DFT results

- MoS<sub>2</sub>Se<sub>2</sub>Ta (P-6m2, hexagonal), Sb dopant on a Mo site, (0001) biaxial strain ε<sub>∥</sub> = -3% (ordered-cell indexing), 1 of 4 sublattice sites: PBE+D3(BJ) (remark: doubtful) DOS within ~0.4 eV of E<sub>F</sub> 0.583 states/eV per atom
- FeNi (P4mm, tetragonal), Al dopant on a Fe site (site 1 of 4), Al doping level: 25%: DFT (PBEsol) DOS within ~0.4 eV of E<sub>F</sub> 0.842 states/eV per atom, spin polarization near E<sub>F</sub> -38.63 %, total magnetic moment per cell 9.341 μ_B, largest atomic spin magnetic moment 2.714 μ_B